Calculated properties

Within r2SCAN with independent particles and HSE06's gap, where absorption reaches 1 per μm, orthorhombic Ca2MgP2 in #62 (gap: HSE06, wavelength: 589, thickness: 500) is found to have a photon energy at which the absorption coefficient reaches 1 μm⁻¹ of 2.38 eV.